Compound  Theory  Remark  Schottky barrier Φ$_{n}$ [eV]  Schottky barrier Φ$_{p}$ [eV]
Rh(100) (Fm-3m)/AlGaN$_{2}$(010) (Pmc2$_{1}$) [wurtzite (10-10)] Schottky contact  r²SCAN+rVV10 with HSE06 band edges  this method failed a lab check: a barrier's change between two metals on one substrate  2.42  1.97